compound	symmetry	case	functional	remark	result
Sc6AlN7	R-3	neutral Sc vacancy, 28-atom cell	r²SCAN	-	mean radial displacement of the defect's first coordination shell (positive outward) 0.142 Å; maximum host-atom displacement 0.212 Å
Ti2V4W3 (0001)	#164	8.0 Å thick film	HSEsol	-	work function φ 4.37 eV
Ti3VC3	#63	neutral point defect Ti(i), 28-atom supercell, elemental reference states	rMS-RPBEl	doubtful: it includes the strain energy of another functional's geometry	formation energy 2.76 eV
Ti4Co5Ag (110)	#123	8.4 Å thick film	r2SCAN+rVV10	doubtful: it includes the strain energy of another functional's geometry	surface energy per unit area 2.24 J m⁻²